DFT results

Task: estimate the PBE result for Bi2Cl3Cs3I6 (space group #164).
Answer: density 4.40 g/cm³, energy above competing phases 16 meV/atom and cohesive energy 2.54 eV/atom

Q: What does r2SCAN give for BaCs4O12U3 (space group #229)?
A: The calculated band gap is 2.07 eV.

Q: What does PBE give for AgF4Sr (space group #140)?
A: The net magnetic moment is 0.00 μB per atom.

Task: estimate the HSE06 result for AlSiSe (space group R-3m).
Answer: calculated least direct gap 2.35 eV

Q: What does PBE give for BrLaSe (space group #189)?
A: The net magnetic moment is 0.00 μB per atom.

Q: What does r2SCAN+rVV10 give for Au3CsK2Sb2 (space group #166)?
A: The net magnetic moment is 0.00 μB per atom.

Task: estimate the r2SCAN+rVV10 result for Cs4FeS2I2 (space group Cmmm).
Answer: volume 40.8 Å³ per atom

Task: estimate the r2SCAN result for GaGe2 (space group #44).
Answer: density 5.16 g/cm³, energy above competing phases 104 meV/atom, cohesive energy 3.42 eV/atom and states at Fermi level 0.39 per eV per atom

Task: estimate the r2SCAN result for BCoLiO3 (space group #9).
Answer: volume 10.3 Å³ per atom

Q: What does r2SCAN give for CoGeS3 (space group #132)?
A: The net magnetic moment is 0.00 μB per atom.

Task: estimate the r2SCAN result for Co2CsO5Rb (space group #146).
Answer: volume 21.1 Å³ per atom

Task: estimate the PBE result for CsI2Na (space group #33).
Answer: density 3.31 g/cm³, energy above competing phases 36 meV/atom and cohesive energy 2.50 eV/atom